First-principles data

1. hydrogen-terminated silicon (110) surface with one H atom on each topmost Si, reaction Si-H* + SnCl4 → Si-Cl* + SnHCl3, 1.25 nm² cell: r2SCAN+rVV10 (remark: this method missed its lab check on barriers) activation barrier (from the adsorbed state) 1.39 eV, transition-state energy (relative to the separated reactants) 1.04 eV
2. the Σ11 (332)[1-10] symmetric tilt grain boundary in rock-salt MgO: r²SCAN (remark: from thin grains and few k-points, so it can be tenths of an eV off; the two grains' band edges are offset, which narrows the gap) highest occupied level relative to the bulk valence band maximum 0.84 eV, lowest empty level relative to the bulk conduction band minimum -1.27 eV
3. 5-atom ruthenium cluster supported on bare β-Mo2N(001), lowest form found, unreacted with the surface: GGA-PBEsol (remark: the same calculation in r2SCAN+rVV10 missed its lab check; rests on an intact structure that is metastable against reacting with the surface) binding energy per atom against isolated adatoms (positive if bound) 0.42 eV, energy to detach one atom as an isolated adatom 0.73 eV, energy to split into adsorbed clusters of 3 and 2 atoms 1.36 eV
4. indium zinc oxide (amorphous, 1 In per 2 Zn), O atom (neighbours Zn at 1.93 Å (which has 3 O), Zn at 1.96 Å (4 O), Zn at 1.98 Å (4 O), In at 2.35 Å (6 O); 2.64 Å from the defect) at interstitial H (charge 0; as H on metal; nearest metals Zn at 1.8 Å, Zn at 1.8 Å, In at 3.0 Å, In at 3.1 Å and Zn at 3.2 Å): r²SCAN (remark: a learned potential made the glass; the structure isn't a minimum in HSE06; this form is never the stable one in HSE06) isotropic ¹⁷O hyperfine coupling -17.2 MHz, principal ¹⁷O hyperfine value (smallest in size) -2.0 MHz, principal ¹⁷O hyperfine value (middle in size) -2.3 MHz, principal ¹⁷O hyperfine value (largest in size) -47.3 MHz
5. aluminum nitride, substitutional C impurity at the Al site, charge 0, spin 1/2, about Cs symmetry, nucleus: Al with 4 N at 1.87 to 2.00 Å, 3.08 Å from the atom with the most spin, mean of 2 alike: HSE (remark: the sign means little, as η is near 1) quadrupole coupling eQVzz/h of ²⁷Al 5.35 MHz, field-gradient asymmetry η 0.92
6. dissociative electron ionisation of an isolated SiF2Br2 molecule into SiF2Br⁺, atomic bromine and 2 outgoing electrons: CCSD(T)//ωB97X-D3(BJ) (remark: not checked against measurements) thermochemical threshold energy at 0 K 12.44 eV
7. nickel disilicide in Fm-3m: r2SCAN + Boltzmann transport with electron-phonon scattering (remark: this method missed its lab check) phonon-limited resistivity at 295 K 11.5 μΩ cm, electron mean free path at 295 K, as ρλ over the phonon-limited resistivity 12.0 nm
8. α-cristobalite SiO2(101) with 4.9 single silanols per nm², band of the O-H stretch of OH bonded to Hf (one mode per cell) at the reacting site after the step Hf-O-H* + ZrCl4 → Hf-O-ZrCl3* + HCl (earlier: HfCl4 binds at O-H and loses Cl as HCl, then H2O replaces the grafted group's Cl with OH, releasing HCl (three times)), 1.6 nm² cell: r2SCAN+rVV10 (remark: not checked against measurements; the product may have lower forms) infrared intensity (per cell, field normal to the surface) 32 km/mol